First-principles data

1. K₂LaYO₄ (P2/m): optB88-vdW (remark: doubtful: it includes the strain energy of another functional's geometry) formation energy per atom -3.06 eV/atom
2. Sn3Ge5Se8 (Cm): r²SCAN-L (remark: doubtful: it includes the strain energy of another functional's geometry) formation energy per atom -0.24 eV/atom
3. ZrFeCo4 (F-43m): r²SCAN formation energy per atom -0.17 eV/atom
4. LaGeNbO₆ (P3̄1c): SevenNet-l3i5 (machine-learned potential) formation energy per atom -2.56 eV/atom